Computed values

4H-SiC (#186), Mg substituting for Si adjacent to vanadium substituting for Si, in its lowest form at each charge by DD-r2SCAN (remark: not checked against measurements) -> lowest principal value of the elastic dipole (positive if it expands the crystal) (charge 0) 9.6 eV, middle principal value of the elastic dipole (positive if it expands the crystal) (charge 0) 13.3 eV, highest principal value of the elastic dipole (positive if it expands the crystal) (charge 0) 18.7 eV
baddeleyite-type HfO2, Si_Hf–Si_Hf, in its lowest form at each charge by hybrid DFT (HSE06) (remark: not checked against measurements) -> lowest principal value of the elastic dipole (positive if it expands the crystal) (charge 0) -14.8 eV, middle principal value of the elastic dipole (positive if it expands the crystal) (charge 0) -10.2 eV, highest principal value of the elastic dipole (positive if it expands the crystal) (charge 0) 3.3 eV
wurtzite ZnO (P63mc), Cu on Zn's site next to Si on Zn's site, in its lowest form at each charge by DFT (r2SCAN) (remark: not checked against measurements) -> lowest principal value of the elastic dipole (positive if it expands the crystal) (charge +2, Fermi level at the valence band top) -1.4 eV, middle principal value of the elastic dipole (positive if it expands the crystal) (charge +2, Fermi level at the valence band top) 2.9 eV, highest principal value of the elastic dipole (positive if it expands the crystal) (charge +2, Fermi level at the valence band top) 4.6 eV
rhombohedral AlLaO3 (#167), Zn_i, in the lowest form on its migration path by DFT (r2SCAN) (remark: rough, as the host's stress is far from linear; not checked against measurements) -> lowest principal value of the elastic dipole (positive if it expands the crystal) (charge +2, Fermi level at the valence band top) 14.4 eV, middle principal value of the elastic dipole (positive if it expands the crystal) (charge +2, Fermi level at the valence band top) 16.8 eV, highest principal value of the elastic dipole (positive if it expands the crystal) (charge +2, Fermi level at the valence band top) 35.1 eV
zinc blende InP, Cd_In–P_In, in its lowest form at each charge by hybrid DFT (HSE06) -> lowest principal value of the elastic dipole (positive if it expands the crystal) (charge 0) -8.2 eV, middle principal value of the elastic dipole (positive if it expands the crystal) (charge 0) -7.4 eV, highest principal value of the elastic dipole (positive if it expands the crystal) (charge 0) 0.6 eV
wurtzite AlN (P63mc), Zn on Al's site next to a vacancy of Al, in its lowest form at each charge by DFT (r2SCAN) (remark: the pair may not be bound; not checked against measurements) -> lowest principal value of the elastic dipole (positive if it expands the crystal) (charge -2, Fermi level at the valence band top) -3.8 eV, middle principal value of the elastic dipole (positive if it expands the crystal) (charge -2, Fermi level at the valence band top) 17.4 eV, highest principal value of the elastic dipole (positive if it expands the crystal) (charge -2, Fermi level at the valence band top) 20.8 eV
beta-Ga2O3 (C2/m), Li on Ga's site next to Ti on Ga's site, in its lowest form at each charge by DD-r2SCAN (remark: the supercell may bias an open shell's anisotropy; not checked against measurements) -> lowest principal value of the elastic dipole (positive if it expands the crystal) (charge 0) 1.8 eV, middle principal value of the elastic dipole (positive if it expands the crystal) (charge 0) 2.2 eV, highest principal value of the elastic dipole (positive if it expands the crystal) (charge 0) 5.7 eV
ordered Hf0.5Zr0.5O2 (#7), La_Hf–Ti_Hf, an ordered alloy, in its lowest form at each charge by DD-r2SCAN (remark: the pair may not be bound; the supercell may bias an open shell's anisotropy; not checked against measurements) -> lowest principal value of the elastic dipole (positive if it expands the crystal) (charge -3, Fermi level at the valence band top) 17.0 eV, middle principal value of the elastic dipole (positive if it expands the crystal) (charge -3, Fermi level at the valence band top) 27.8 eV, highest principal value of the elastic dipole (positive if it expands the crystal) (charge -3, Fermi level at the valence band top) 38.8 eV
cubic Sc2O3, N_O–V_Sc, in its lowest form at each charge by DD-r2SCAN (remark: not checked against measurements) -> lowest principal value of the elastic dipole (positive if it expands the crystal) (charge +4, Fermi level at the valence band top) 6.5 eV, middle principal value of the elastic dipole (positive if it expands the crystal) (charge +4, Fermi level at the valence band top) 12.5 eV, highest principal value of the elastic dipole (positive if it expands the crystal) (charge +4, Fermi level at the valence band top) 19.3 eV
beta-Si3N4, Fe_Si, in its lowest form at each charge by DFT (r2SCAN) (remark: the spin is unsure; the supercell may bias an open shell's anisotropy; a doubtful electronic state; not checked against measurements) -> lowest principal value of the elastic dipole (positive if it expands the crystal) (charge 0) 4.2 eV, middle principal value of the elastic dipole (positive if it expands the crystal) (charge 0) 10.0 eV, highest principal value of the elastic dipole (positive if it expands the crystal) (charge 0) 10.2 eV
argutite (GeO2), Ag_i, in the lowest form on its migration path by hybrid DFT (HSE06) (remark: the supercell may bias an open shell's anisotropy; not checked against measurements) -> lowest principal value of the elastic dipole (positive if it expands the crystal) (charge +2, Fermi level at the valence band top) 17.1 eV, middle principal value of the elastic dipole (positive if it expands the crystal) (charge +2, Fermi level at the valence band top) 34.3 eV, highest principal value of the elastic dipole (positive if it expands the crystal) (charge +2, Fermi level at the valence band top) 46.8 eV
fluorite CaF2, Ni_i, in the lowest form on its migration path by DFT (r2SCAN) (remark: a rival form or path lies close; the supercell may bias an open shell's anisotropy; not checked against measurements) -> lowest principal value of the elastic dipole (positive if it expands the crystal) (charge +2, Fermi level at the valence band top) 7.9 eV, middle principal value of the elastic dipole (positive if it expands the crystal) (charge +2, Fermi level at the valence band top) 7.9 eV, highest principal value of the elastic dipole (positive if it expands the crystal) (charge +2, Fermi level at the valence band top) 15.4 eV
alpha-Al2O3, Zr_Al–H_i, in its lowest form at each charge by hybrid DFT (HSE06) (remark: not checked against measurements) -> lowest principal value of the elastic dipole (positive if it expands the crystal) (charge 0) 13.9 eV, middle principal value of the elastic dipole (positive if it expands the crystal) (charge 0) 25.1 eV, highest principal value of the elastic dipole (positive if it expands the crystal) (charge 0) 25.1 eV
cubic Y2O3, Sb_Y, in its lowest form at each charge by DFT (r2SCAN) (remark: not checked against measurements) -> lowest principal value of the elastic dipole (positive if it expands the crystal) (charge 0) 2.0 eV, middle principal value of the elastic dipole (positive if it expands the crystal) (charge 0) 2.0 eV, highest principal value of the elastic dipole (positive if it expands the crystal) (charge 0) 2.3 eV
zinc blende AlAs, Sn_Al–V_Al, in the lowest form on its migration path by hybrid DFT (HSE06) (remark: a rival form or path lies close; not checked against measurements) -> lowest principal value of the elastic dipole (positive if it expands the crystal) (charge -2, Fermi level at the valence band top) -2.4 eV, middle principal value of the elastic dipole (positive if it expands the crystal) (charge -2, Fermi level at the valence band top) -1.5 eV, highest principal value of the elastic dipole (positive if it expands the crystal) (charge -2, Fermi level at the valence band top) -1.0 eV
wurtzite GaN (P63mc), In on Ga's site next to interstitial H, in its lowest form at each charge by DD-r2SCAN (remark: not checked against measurements) -> lowest principal value of the elastic dipole (positive if it expands the crystal) (charge -1, Fermi level at the valence band top) 12.0 eV, middle principal value of the elastic dipole (positive if it expands the crystal) (charge -1, Fermi level at the valence band top) 12.9 eV, highest principal value of the elastic dipole (positive if it expands the crystal) (charge -1, Fermi level at the valence band top) 18.3 eV
cubic Ag (#225), Mo_Ag–V_Ag, in the lowest form on its migration path by DFT-PBEsol (remark: a rival form or path lies close; this method missed its lab check) -> lowest principal value of the elastic dipole (positive if it expands the crystal) -3.9 eV, middle principal value of the elastic dipole (positive if it expands the crystal) -3.8 eV, highest principal value of the elastic dipole (positive if it expands the crystal) -3.8 eV
cubic GaAs, Ga_As–H_i, in its lowest form at each charge by hybrid DFT (HSE06) -> lowest principal value of the elastic dipole (positive if it expands the crystal) (charge 0) 1.1 eV, middle principal value of the elastic dipole (positive if it expands the crystal) (charge 0) 7.5 eV, highest principal value of the elastic dipole (positive if it expands the crystal) (charge 0) 7.8 eV
cubic BAs (F-43m), Si on As's site next to a vacancy of B, in its lowest form at each charge by DFT (r2SCAN) (remark: not checked against measurements) -> lowest principal value of the elastic dipole (positive if it expands the crystal) (charge 0) -5.3 eV, middle principal value of the elastic dipole (positive if it expands the crystal) (charge 0) 0.1 eV, highest principal value of the elastic dipole (positive if it expands the crystal) (charge 0) 0.1 eV
wurtzite BeO (P63mc), Cl on O's site next to a vacancy of O, in the lowest form on its migration path by DFT (r2SCAN) (remark: a rival form or path lies close; not checked against measurements) -> lowest principal value of the elastic dipole (positive if it expands the crystal) (charge +1, Fermi level at the valence band top) 10.5 eV, middle principal value of the elastic dipole (positive if it expands the crystal) (charge +1, Fermi level at the valence band top) 11.3 eV, highest principal value of the elastic dipole (positive if it expands the crystal) (charge +1, Fermi level at the valence band top) 16.3 eV
rutile SnO2, Zn_Sn–V_O, in its lowest form at each charge by DD-r2SCAN (remark: not checked against measurements) -> lowest principal value of the elastic dipole (positive if it expands the crystal) (charge 0) -5.6 eV, middle principal value of the elastic dipole (positive if it expands the crystal) (charge 0) 0.4 eV, highest principal value of the elastic dipole (positive if it expands the crystal) (charge 0) 7.9 eV
diamond cubic Si, Se_Si–Cl_i, in its lowest form at each charge by DFT (r2SCAN) -> lowest principal value of the elastic dipole (positive if it expands the crystal) (charge 0) 4.3 eV, middle principal value of the elastic dipole (positive if it expands the crystal) (charge 0) 5.0 eV, highest principal value of the elastic dipole (positive if it expands the crystal) (charge 0) 30.9 eV
zinc blende GaP (#216), Cd_Ga–N_P, in its lowest form at each charge by hybrid DFT (HSE06) (remark: not checked against measurements) -> lowest principal value of the elastic dipole (positive if it expands the crystal) (charge -1, Fermi level at the valence band top) -8.0 eV, middle principal value of the elastic dipole (positive if it expands the crystal) (charge -1, Fermi level at the valence band top) -8.0 eV, highest principal value of the elastic dipole (positive if it expands the crystal) (charge -1, Fermi level at the valence band top) -5.0 eV
cubic BN (#216), O_N–S_N, in its lowest form at each charge by hybrid DFT (HSE06) (remark: not checked against measurements) -> lowest principal value of the elastic dipole (positive if it expands the crystal) (charge 0) 11.7 eV, middle principal value of the elastic dipole (positive if it expands the crystal) (charge 0) 26.8 eV, highest principal value of the elastic dipole (positive if it expands the crystal) (charge 0) 58.8 eV
α-quartz SiO2, Zr_Si–Li_i, in its lowest form at each charge by hybrid DFT (HSE06) (remark: the supercell may bias an open shell's anisotropy; not checked against measurements) -> lowest principal value of the elastic dipole (positive if it expands the crystal) (charge 0) 2.1 eV, middle principal value of the elastic dipole (positive if it expands the crystal) (charge 0) 6.6 eV, highest principal value of the elastic dipole (positive if it expands the crystal) (charge 0) 19.1 eV
diamond-cubic Ge (Fd-3m), C on Ge's site next to Sn on Ge's site, in its lowest form at each charge by DD-r2SCAN -> lowest principal value of the elastic dipole (positive if it expands the crystal) (charge 0) -7.8 eV, middle principal value of the elastic dipole (positive if it expands the crystal) (charge 0) -7.8 eV, highest principal value of the elastic dipole (positive if it expands the crystal) (charge 0) -6.6 eV
Cu2O (Pn-3m), Cl on O's site next to Zn on Cu's site, in its lowest form at each charge by DFT (r2SCAN) (remark: the supercell may bias an open shell's anisotropy; not checked against measurements) -> lowest principal value of the elastic dipole (positive if it expands the crystal) (charge +1, Fermi level at the valence band top) 10.6 eV, middle principal value of the elastic dipole (positive if it expands the crystal) (charge +1, Fermi level at the valence band top) 10.9 eV, highest principal value of the elastic dipole (positive if it expands the crystal) (charge +1, Fermi level at the valence band top) 14.4 eV
Si2N2O (Cmc21), C on N's site next to N on O's site, in its lowest form at each charge by hybrid DFT (HSE06) (remark: not checked against measurements) -> lowest principal value of the elastic dipole (positive if it expands the crystal) (charge 0) -16.3 eV, middle principal value of the elastic dipole (positive if it expands the crystal) (charge 0) 2.0 eV, highest principal value of the elastic dipole (positive if it expands the crystal) (charge 0) 10.9 eV
MgO (Fm-3m), Ga on Mg's site next to Sc on Mg's site, in its lowest form at each charge by DD-r2SCAN (remark: the supercell may bias an open shell's anisotropy; not checked against measurements) -> lowest principal value of the elastic dipole (positive if it expands the crystal) (charge -1, Fermi level at the valence band top) 16.1 eV, middle principal value of the elastic dipole (positive if it expands the crystal) (charge -1, Fermi level at the valence band top) 22.8 eV, highest principal value of the elastic dipole (positive if it expands the crystal) (charge -1, Fermi level at the valence band top) 25.3 eV
m-ZrO2, C_O–Si_Zr, in its lowest form at each charge by DFT (r2SCAN) (remark: not checked against measurements) -> lowest principal value of the elastic dipole (positive if it expands the crystal) (charge -2, Fermi level at the valence band top) 0.9 eV, middle principal value of the elastic dipole (positive if it expands the crystal) (charge -2, Fermi level at the valence band top) 13.0 eV, highest principal value of the elastic dipole (positive if it expands the crystal) (charge -2, Fermi level at the valence band top) 16.4 eV
CuAu-I ordered In0.5Ga0.5As (#115), Mo_Ga, an ordered alloy, in its lowest form at each charge by hybrid DFT (HSE06) (remark: not checked against measurements) -> lowest principal value of the elastic dipole (positive if it expands the crystal) (charge +1, Fermi level at the valence band top) -0.5 eV, middle principal value of the elastic dipole (positive if it expands the crystal) (charge +1, Fermi level at the valence band top) 2.7 eV, highest principal value of the elastic dipole (positive if it expands the crystal) (charge +1, Fermi level at the valence band top) 2.7 eV
zinc blende GaSb, V_Sb, in its lowest form at each charge by hybrid DFT (HSE06) (remark: not checked against measurements) -> lowest principal value of the elastic dipole (positive if it expands the crystal) (charge +1, Fermi level at the valence band top) -11.1 eV, middle principal value of the elastic dipole (positive if it expands the crystal) (charge +1, Fermi level at the valence band top) -0.2 eV, highest principal value of the elastic dipole (positive if it expands the crystal) (charge +1, Fermi level at the valence band top) 0.9 eV